DFT results

crystal	symmetry	functional	result
Ga₃AlAs₂Sb₂	No. 25	MACE-MPA-0 (machine-learned potential)	shear modulus (Hill average) 27.87 GPa; Young's modulus (Hill average) 71.21 GPa; Poisson's ratio (Hill average) 0.278; Vickers hardness (empirical estimate) 4.208 GPa; longitudinal speed of sound in a polycrystal 4.294 km/s; transverse speed of sound in a polycrystal 2.382 km/s
CaZn₅Te₆	No. 162	AM05	volume 25 Å³/atom